We ran r2SCAN meta-GGA on orthorhombic In1 Mg3 (#47) and found that its bulk resistivity times mean free path along the axis where the product is largest is 11.3 ×10⁻¹⁶ Ω m².
When hexagonal As2 B1 Hf6 (#189) is calculated with r2SCAN meta-GGA, the As 4p orbital occupancy per atom is 3.7 and the centroid of the occupied As 4p PDOS (EF = 0) is -4.47 eV.
When AgInSeS (I212121) is calculated with r2SCAN+rVV10, the band-gap shift per unit pressure is 27.2 meV/GPa, the calculated bandgap volume deformation potential αV is -1.53 eV, the calculated rate of change of the minimum vertical gap with the natural logarithm of volume is -1.53 eV and the bulk modulus B is 56.1 GPa.
When rhombohedral Ni1 O3 Pt1 (#148) is calculated with r2SCAN+U, the dNN(Ni–O) is 2.00 angstrom and the dNN(Pt–O) is 2.01 angstrom.
We ran r2SCAN meta-GGA on tetragonal H2 V1 (#139) and found that its bulk resistivity times mean free path along the axis where the product is largest is 13.7 ×10⁻¹⁶ Ω m².
We ran r2SCAN meta-GGA on tetragonal Co1 Zn8 (#139) and found that its bulk resistivity times mean free path along the axis where the product is largest is 17.8 ×10⁻¹⁶ Ω m².
When tetragonal Ag1 Ba1 S4 Te2 (#121) is calculated with r2SCAN+rVV10, the reflectance (λ = 450 nm) is 36 %, the reflectance (λ = 550 nm) is 40 %, the reflectance (λ = 633 nm) is 45 % and the reflectance (λ = 650 nm) is 45 %.
When monoclinic Co2 La3 Ni4 (#12) is calculated with r2SCAN meta-GGA, the zz component of the Co electric-field-gradient tensor in its principal axis system is -4.96 ×10²¹ V/m², the Co quadrupolar asymmetry parameter ηQ is 0.67, the magnitude of the Co quadrupole coupling constant is 50.4 MHz and the highest zero-field quadrupole resonance frequency of the Co nuclei is 10.3 MHz.